DFT results

Calculations on MnNi5Sn2N2 (I4/mmm, #139) with DFT-HSE06 (remark: doubtful: the cell and its end members may not have kept one structure) yield a formation energy referenced to the Pm-3m phases of Mn3SnN and Ni3SnN of -11.57 meV/atom.
With rVV10, we obtain for ordered SnMoS0.5Se3.5 (P3m1, #156) an atomic volume of 23.5 Å3/atom.
With rVV10, we obtain for LaFClI (R3m) (-0.75% biaxial strain in the (0001) plane) a calculated energy gap of 2.66 eV.
With MACE-MPA-0 (machine-learned potential), we obtain for Ag2ZnPbTe4 (I-42m) (at 4 GPa) an atomic volume of 31.1 Å3/atom.
Calculations on Ge6S5Se (C2/m, #12) with PET-MAD-S 1.6 (machine-learned potential) yield a ΔH_f of -0.16 eV per atom.
Calculations on ZrGe (Cmcm, #63) with DFT (LDA) yield a ΔH_f of -0.92 eV per atom.
Calculations on SrMg2P2 (I4/mmm, #139) with DFT-PBEsol yield an elastic tensor component C13 of 23.41 GPa, an elastic tensor component C33 of 81.75 GPa, an elastic tensor component C44 of 1.86 GPa and a ν_H of 0.364.
With evGW0@r2SCAN, we obtain for MgCuP (F-43m) a calculated energy gap of 1.21 eV.
Calculations on K2TeBr4I2 (I4/m, #87) ((001) biaxial strain, ε = +3%) with TPSSh yield a calculated lowest direct band-gap energy E_dir of 2.746 eV.
Calculations on Ag2B2STe2Se (C2) with v2-sregTM yield an effective mass of electrons of 0.26 m_e.
Calculations on ordered GaSe0.5S0.5 (R3m, #160) ((0001) biaxial strain, ε = +1%) with rev-vdW-DF2 yield an atomic volume of 23.6 Å3/atom.
With DFT-r2SCAN, we obtain for LaScTe (P4/nmm) (remark: doubtful: the average over energy may be far from the value at the Fermi level itself, and can even change the other way) a mean density of states in a window of roughly ±0.2 eV centred on E_F of 0.826 states/eV per atom.
With evGW0@PBEsol, we obtain for Al4S4BrClI2 (P1) a calculated energy gap of 3.82 eV.
Calculations on Sc3RhZn2 (P4/mmm) with PET-OMat-S (machine-learned potential) (remark: without LO-TO splitting) yield a highest Γ-point phonon frequency of 261 1/cm.
Calculations on Ba3Sr3As2PBr3 (Cm, #8) with SevenNet-0 (machine-learned potential) yield an atomic volume of 35.4 Å3/atom.
With DFT-r2SCAN, we obtain for HfTaSi2CGe3 (Cm, #8) a min. optical phonon freq. at Γ (imag. as negative) of 74.96 1/cm.